Computed values

PET-OMAD-S (machine-learned potential) predicts that ZrNbN2 in P-6m2 has a formation energy of -1.64 eV per atom.
DFT-PBEsol predicts that SnCSi2O8 in C2 (-2.25% biaxial strain in the (001) plane) (remark: doubtful: it includes the strain energy of another functional's geometry) has an energy relative to the unstrained cell of -8.874 meV/atom.